{"compound": "CoTe", "space_group": "P63/mmc", "method": "anisotropic Eliashberg theory in PBEsol", "superconducting critical temperature Tc (anisotropic Migdal–Eliashberg) [K]": 0.4}
{"compound": "LiRu2Si", "space_group": "#225", "method": "anisotropic Eliashberg theory in PBEsol", "superconducting critical temperature Tc (anisotropic Migdal–Eliashberg) [K]": 4.9}